We ran GGA-PBEsol on a perovskite CaTiO3 supercell of 8 formula units with 2 Ca replaced by Nd and another 1 Ca removed (lowest-energy atomic arrangement found, Pmm2 after optimization at zero stress) (remark: not checked against measurements) and found that its softest optical mode frequency at Γ (39 atoms per cell, LO-TO splitting not included) is 45 cm^-1 and its highest Γ-point optical phonon frequency (39-atom cell, without LO-TO splitting) is 815 cm^-1.
When rutile TiO2 with 2 Ti replaced by La and 2 interstitial lithium in a supercell of 8 formula units (lowest-energy configuration found, zero stress, space group P1) is calculated with GGA-PBEsol (remark: not checked against measurements; the rutile cell is partly reconstructed), the softest optical mode frequency at Γ (26 atoms per cell, LO-TO splitting not included) is 90 cm^-1 and the highest Γ-point optical phonon frequency (26-atom cell, without LO-TO splitting) is 840 cm^-1.
When anatase TiO2 with 1 Y for Ti and 1 P for Ti in 16 formula units (lowest arrangement found, stress-free, space group Pm) is calculated with GGA-PBEsol (remark: not checked against measurements), the softest optical mode frequency at Γ (48 atoms per cell, LO-TO splitting not included) is 47 cm^-1 and the highest Γ-point optical phonon frequency (48-atom cell, without LO-TO splitting) is 982 cm^-1.